First-principles data

* CeSi2(110) slab [No. 141], 8.6-Å-thick slab: r²SCAN+SOC (remark: doubtful: the average over energy may be far from the value at the Fermi level itself, and can even change the other way) density of states within about 0.2 eV of the Fermi level 1.988 states/eV per atom
* ScAu2Zn(110) slab [No. 225], 6.9-Å-thick slab: DFT-HSE06 density of states within about 0.2 eV of the Fermi level 0.367 states/eV per atom
* Hf2In4Ga [P4/mbm], (100) surface, 5.0 Å film: PET-OMAD-S (machine-learned potential) surface energy 1.23 J/m²
* In3GaPAs3(11-20) slab [No. 156], 6.3-Å-thick slab: DFT-HSE06 computed band gap 1.64 eV
* GaAlS3 [No. 62], V_Al^{0} center, 40-atom simulation cell, with respect to the elemental phases: DFT-HSE06 (remark: doubtful: it includes the strain energy of another functional's geometry) formation energy 5.35 eV
* AlNbC2 [R-3m], (11-20) surface, 4.7 Å film: DFT-r2SCAN density of states within about 0.2 eV of the Fermi level 0.412 states/eV per atom
* Ca10LiIn [No. 2]: DFT-PBEsol formation energy -0.07 eV per atom
* K2AgCuTe2 [P-6m2], Sr substituting for K, 1 in 8: DFT-HSE06 computed widest gap near the Fermi level 1.179 eV, computed gap between filled and empty levels 0.000 eV